[LAK on r²SCAN geometries] InGaZnO4 in a low-density amorphous state at 4.75 g/cm³, In atom (bonded to 5 O at 2.02 to 2.22 Å), defect-free, melt-quenched sample 7 (remark: such values missed their lab check, which had only other elements; a learned potential made the glass): indium-115 quadrupolar coupling C_Q = -209 MHz
[RPBE//rev-vdW-DF2] Ti(CH3C(CH2)CH3)CpCl2 adsorbed on Al-terminated Al3Ti(110) (remark: the same calculation in rev-vdW-DF2 missed its lab check; some starts fell apart, so it may be short-lived): energy of formation from Ti(s), CH4(g), HCl(g) and H2(g) = 7.99 eV
[ωB97M-V//r²SCAN+rVV10] amorphous HfF4, reaction HfI2* + 2 F* → Hf vacancy + HfF2I2(g) at a top Hf atom (originally bonded to 6 F), cell area 1.39 nm² (remark: not checked against measurements; one site of one small amorphous model): E_des of the etch product = 2.99 eV
[PBE0-D3(BJ)] gaseous PF4: minimum P-F distance from the central atom to a ligand = 1.548 angstrom, longest P–F distance from central atom to ligand = 1.603 angstrom, IAO atomic charge at the P center = 1.99 e, central-atom P charge from Bader charge analysis = 3.16 e
[transition-state theory on r²SCAN+rVV10] hydrogenated amorphous silicon carbon nitride (SiCN:H) with 39 at.% H (model composition Si36N22C28H54), reaction Si-C + HF → Si-F + H-C of one molecule with one Si-C bond, one Si–C bond (1.87 Å, chosen for a low saddle-point energy), Si under attack 4-fold coordinated by C, leaving C shared by 1 H and 3 Si at 85°, 104° and 123° to the bond (remark: not checked against measurements; the glass is a bond-switching model; may be several orders of magnitude too high; no tunnelling or back reaction): decadic logarithm of the rate coefficient in s⁻¹ for a molecule in the site neighbouring the bond at 25 °C = -4.4, log₁₀ of the pseudo-first-order rate constant per bond in s⁻¹, in equilibrium with gas at 1 bar and 25 °C = -4.4
[r²SCAN+rVV10] P42/nmc-phase HfO2 with 3.12% Y and 3.12% Gd cation substitution, compensated by vacancies on 1.56% of the O sites, σ = 0, single SQS configuration, Hf30YGdO63: cell volume normalised by the number of cation sites = 33.16 Å3
[scalar-relativistic r²SCAN] isolated neutral Cu–Sr atom pair, lowest-energy electronic solution found, head-on encounter, energy as ECM (remark: not checked against measurements): minimum interatomic separation R_min in a collision at 1 eV = 1.925 angstrom, minimum interatomic separation R_min in a collision at 3 eV = 1.777 angstrom, minimum interatomic separation R_min in a collision at 10 eV = 1.536 angstrom, minimum interatomic separation R_min in a collision at 30 eV = 1.293 angstrom, minimum interatomic separation R_min in a collision at 100 eV = 1.027 angstrom, minimum interatomic separation R_min in a collision at 300 eV = 0.807 angstrom
[rev-vdW-DF2] single bismuth adatom on suspended monolayer TaS2 (1H polytype) without defects, as adsorbed: Bader charge on the Bi atom = 0.96 e, Hirshfeld atomic spin moment, Bi = 0.00 Bohr magnetons, total spin moment of the cell = 0 Bohr magnetons, r_min(Bi–S) = 2.62 angstrom, r_min(Bi–Ta) = 3.12 angstrom
[rev-vdW-DF2] Ta4N5 (I4/m): cell volume per atom = 11 Å³/atom
[RPBE//rev-vdW-DF2] CH3CHCH3 on a tetragonal MoSi2(110) surface terminated by both Mo and Si atoms (remark: the same calculation in rev-vdW-DF2 missed its lab check): formation energy relative to CH4(g) and H2(g) = 2.60 eV
[DFT (LDA)] TiO2 in the rutile structure with Al on 2 of the Ti sites and 1 O site left vacant in 16 formula units, lowest arrangement found, stress-free, space group Fmm2, the ideal rutile cell's axes a ≤ b (remark: not checked against measurements; functionals disagree on whether it's polar; the cell is polar, so this may be a frozen ferroelectric's response; undoped rutile TiO2 comes out much too soft; includes local shifts around the defects): ionic polarization calculated from formal charges = 7.9 μC/cm²
[hybrid DFT (HSE06)] diamond cubic Si (Fd-3m), interstitial vanadium (V, which isn't a vacancy), charge 0, spin 5/2, about Td symmetry, nucleus: Si with 4 Si at 2.31 to 2.35 Å, 4.8 Å from the atom with the most spin, mean of 4 alike (remark: the ground state is unsure; the isotropic part lacks core polarization): eigenvalue of A(²⁹Si) closest to zero = -2.78 MHz, ²⁹Si hyperfine parameter A2 (principal values ordered by magnitude) = -2.80 MHz, largest-magnitude principal component of A(²⁹Si) = -2.80 MHz
[transition-state theory on r²SCAN+rVV10] clean Ru(0001), H2 adsorbed on a full inhibitor layer of bis(dimethylamino)dimethylsilane (bound by SiMe2(NMe2)2 → SiC6H17N2* + ½ H2; 1.9 per nm²), 1.57 nm² periodic slab, gas held at 10 Pa (remark: this method missed its lab check on layers' densities and losses; the reference surface relaxed to a lower form): lg θeq for molecular adsorption at 250 °C, with no reactions considered = -8.7
[CCSD(T)//ωB97X-D3(BJ)] dissociation of C2H3F into C2H3 and F in the gas phase, parent molecule: fluoroethylene (remark: not checked against measurements): bond dissociation energy at 0 K = 5.27 eV
[r²SCAN + T-matrix and Boltzmann transport] B3 AlAs, P_Al defect, charge q = 0, n_def = 1×10²⁰ cm⁻³ (remark: this method missed its lab check): mean phonon-defect scattering rate at 0.5 THz (force-constant perturbation only) = 0.24 ns⁻¹, mean phonon-defect scattering rate at 1 THz (force-constant perturbation only) = 5.4 ns⁻¹, mean phonon-defect scattering rate at 1.5 THz (force-constant perturbation only) = 66 ns⁻¹, mean phonon-defect scattering rate at 2 THz (force-constant perturbation only) = 240 ns⁻¹, mean phonon-defect scattering rate at 3 THz (force-constant perturbation only) = 69 ns⁻¹, mean phonon-defect scattering rate at 4 THz (force-constant perturbation only) = 52 ns⁻¹
[ωB97M-V//ωB97X-D3(BJ)] gas-phase dissociation HfCl2(NEtMe)⁺ (rearranged) → HfCl2 + NEtMe⁺ (rearranged) (remark: not checked against measurements): fragmentation energy at 0 K = 2.70 eV
[ωB97M-V//ωB97X-D3(BJ)] gaseous CF3OCHF (remark: not checked against measurements): adiabatic IP = 7.79 eV
[r²SCAN+rVV10] bare Mo(110), reaction pyridine → C5H4N* + H* (by C-H scission), 1.12 nm² cell (remark: this method missed its lab check on barriers): activation energy Ea referenced to the adsorbed state = 0.82 eV, transition-state energy relative to the separated reactants = -2.35 eV
[r²SCAN+rVV10] hydrogenated amorphous silicon carbon nitride (SiCN:H) with 21 at.% H (model composition Si46N32C26H28), one CO2 molecule, transition-state structure in one cell's limiting constriction, whose centre lies 1.41 Å from the nearest atom of the undistorted network, shortest contact 1.91 Å from guest C to host H (remark: the glass is a bond-switching model; for the intact gas, which may also react with the glass; the gas reacts beyond the saddle): 7th highest harmonic frequency from the guest-only partial Hessian = 210 cm⁻¹, 8th highest harmonic frequency from the guest-only partial Hessian = 150 cm⁻¹
[ωB97M-V//ωB97X-D3(BJ)] gaseous MoEtCl⁻, sextet, rearranged, anion of: chloro(ethyl)molybdenum: change in electronic energy from sextet to quartet = 0.27 eV
[DFT (LDA)] O-deficient, Gd-doped monoclinic Hf0.5Zr0.5O2 (P21/c), 6.25% of cation sites holding Gd and 1.56% of O sites empty for charge neutrality, on a (001) polar-phase template at -1% epitaxial strain, in its own energetically favored orientation, one Hf15Zr15Gd2O63 quasirandom configuration (remark: not checked against measurements): direction-averaged clamped-strain static permittivity = 17.7, static permittivity normal to the film at fixed strain, with its long axis along the film's normal and its twofold axis in the film's plane = 15.2, ε∞ (mean) = 5.09, lowest principal low-frequency permittivity at constant strain, electronic plus ionic = 15.0, intermediate principal component of the static permittivity tensor (clamped) = 18.5, ε_max^S (static, largest principal value) = 19.5
[DFT (PBEsol)] clean α-Al2O3(0001) surface, band of the C-H stretch of CH3 bonded to N (the highest in wavenumber of 3 such; one mode per cell) at the reacting site after the step SiMe3(NMe2) → SiMe3* + NMe2*, simulation cell of 1.4 nm² (remark: not checked against measurements; the product may have lower forms): infrared intensity per cell for polarization perpendicular to the surface = 7.2 km/mol
[B2GP-PLYP-D3(BJ)//ωB97X-D3(BJ)] gas-phase ion-pair formation e⁻ + TaCl4(StBu) → TaCl3(StBu)⁺ + Cl⁻ + e⁻ (remark: not checked against measurements): 0 K thermochemical limit for the reaction = 6.61 eV
[r²SCAN+rVV10] five-coordinate site of α-AlF3(01-12), ligand transfer F* + HCOOH → HCOO* + HF, which hands HCOO to a top Al atom (originally bonded to 5 F), cell area 1.92 nm² (remark: this method missed its lab check on barriers; a lower path may exist): activation energy Ea, referenced to the adsorbed state = 1.74 eV, transition-state energy relative to the separated reactants = -0.44 eV, activation energy of the reverse reaction, measured from the adsorbed products = 1.69 eV
[r²SCAN on HSE06 geometries] zinc blende Si0.5Ge0.5 (F-43m, cubic), V_Si-C_Si associate, an ordered alloy, charge -1, spin 1/2, about Cs symmetry, nucleus: Si with 4 Ge at 2.39 to 2.45 Å, 2.42 Å from the atom with the most spin, mean of 2 alike (remark: the ground state is unsure; may be spin-contaminated; the isotropic part lacks core polarization): Si-29 contact hyperfine constant = -20.6 MHz, ²⁹Si anisotropic hyperfine parameter b (with A∥ = a + 2b) = -3.77 MHz
[r²SCAN with a full core hole] amorphous In-Zn oxide (In:Zn = 1:3), O atom (neighbours Zn at 1.95 Å (which has 3 O), Zn at 1.98 Å (4 O), In at 2.09 Å (5 O), In at 2.13 Å (6 O); 2.78 Å from the defect) at an O vacancy (charge 0; the missing O was bonded to 2 In and 2 Zn; nearest metals Zn at 1.6 Å, In at 2.0 Å, Zn at 2.2 Å, In at 2.6 Å and Zn at 2.7 Å), 1 eV broadening, energy scale calibrated to ZnO's measured peak (remark: not checked against measurements; a learned potential made the glass; it may ionize in a larger cell): peak absorption cross section at the oxygen K edge (1st peak out of 2) = 0.76 Mb, maximum cross-section σ_max of O K-edge absorption peak 2 of 2 = 1.11 Mb
[r²SCAN + SOC + Boltzmann transport with a constant mean free path] NaPt3B (P6/mmm, hexagonal), after r2SCAN structural relaxation (remark: not checked against measurements): three-axis average of the transverse orbital MR at a field-mean free path product of 100 T nm = 1.3 %, three-axis average of the transverse orbital MR at a field-mean free path product of 1000 T nm = 44 %, orbital magnetoresistance with field parallel to current (average of three axes, B times mean free path = 100 T nm) = 0.22 %, orbital magnetoresistance with field parallel to current (average of three axes, B times mean free path = 1000 T nm) = 5.1 %
[HSE06-D3(BJ)//r²SCAN+rVV10] OH-terminated α-cristobalite SiO2(101), 4.9 single SiOH/nm², reaction O-H* + MoOCl4 → O-MoOCl3* + HCl (first ligand exchange), surface supercell of 1.63 nm² (remark: r2SCAN+rVV10 missed its lab check on barriers): Ea (relative to the adsorbed state) = 0.59 eV, transition-state energy relative to the separated reactants = -0.41 eV, reverse reaction barrier relative to the adsorbed product state = 0.49 eV, maximum uphill energy along the full pathway through desorption, from any state to any later one = 0.75 eV
[DFT (r2SCAN)] amorphous In-Ga-Zn oxide (In:Ga:Zn = 1:1:4), 11 non-hydroxyl O atoms (those within 4 Å of the defect) at interstitial H (charge -1; as a hydroxyl; nearest metals Ga at 2.5 Å, Zn at 2.6 Å, Zn at 2.6 Å, In at 2.6 Å and Zn at 2.7 Å) (remark: not checked against measurements; a learned potential made the glass; it may ionize in a larger cell; metals trap two of the electrons, and in HSE06 such forms are almost never as stable as charge +1; without the cell's charged background, about 0.2 eV higher per unit of positive charge): site-averaged initial-state O 1s CLBE shift relative to the same sites without the defect = -0.03 eV
[ωB97M-V//ωB97X-D3(BJ)] gaseous AlH3(OH2), name: aquatrihydridoaluminium (remark: not checked against measurements): vertical IE = 10.23 eV, adiabatic IP = 9.04 eV
[DFT (r2SCAN)] CoSi2 (Fm-3m, cubic), freestanding 1.88-nm-thick (110)-oriented thin film, thickness 10 ML, temperature 300 K, current direction [001] (remark: not checked against measurements): width-normalised ballistic conductance for a chemical potential shift of -0.2 eV = 12.8 G₀/nm, width-normalised ballistic conductance for a chemical potential shift of -0.1 eV = 11.9 G₀/nm, width-normalised ballistic conductance for a chemical potential shift of +0.1 eV = 11.8 G₀/nm, width-normalised ballistic conductance for a chemical potential shift of +0.2 eV = 12.5 G₀/nm
[PBE0-D3(BJ)//ωB97X-D3(BJ)] the gas-phase dissociation TeOCl → TeO + Cl (remark: not checked against measurements): bond dissociation energy at 0 K = 2.60 eV